Calculated properties

Formula  Symmetry  Case  Functional  Remark  Result
Hf2V2Si3Ge  Pm  -  LDA (VWN)  -  mean density of states in a window of roughly ±0.2 eV centred on E$_F$ 0.565 states/eV per atom
Pt2Mo-type Ni$_2$V  Immm  -0.5% equibiaxial strain in (100)  DFT-r2SCAN  doubtful: the average over energy may be far from the value at the Fermi level itself, and can even change the other way  mean density of states in a window of roughly ±0.2 eV centred on E$_F$ 0.837 states/eV per atom
SnCdP$_2$  R3m  -1.5% [0001] uniaxial strain  DFT-PBE  -  mean density of states in a window of roughly ±0.2 eV centred on E$_F$ 0.143 states/eV per atom; strain-induced change in total energy 1.509 meV atom⁻¹; uniaxial tensile stress (negative in compression) -1.226 GPa
Ti3AlGe  Pm-3m  -  WC  -  mean density of states in a window of roughly ±0.2 eV centred on E$_F$ 0.937 states/eV per atom